Calculated properties

The etch step (*N)2(*NH)Si(OH) + H2O(g) → (*N)(*NH)Si(OH)2 + *NH (H2O breaking the Si-N back bond (to *N)) on a-Si<sub>3</sub>N<sub>4</sub> with 4.3 NH<sub>2</sub>/nm² and 4.3 NH/nm² (Si site, starting coordination 1 O (1.64 Å) + 3 N (1.71, 1.79, 1.86 Å), rupture of the 1.86 Å bond, lateral cell area 1.16 nm²) was studied in r2SCAN+rVV10 (remark: one patch of a glass that a learned potential made; one site of one small amorphous model; the surface is metastable, as it has a lower form), where its Si-O distance at the transition state (a bond that the reaction forms) equals 2.13 Å, its N-H distance at the transition state (a bond that the reaction forms) equals 2.41 Å, its scissile O–H bond length in the transition structure equals 0.97 Å and its scissile Si–N bond length in the transition structure equals 2.06 Å.